Simulation summary

At the r²SCAN level, Pt₆Ru₃Ti₇N₃ (Pm3̄m, #221) shows a shear modulus of 136 GPa and a Young's modulus of 348 GPa.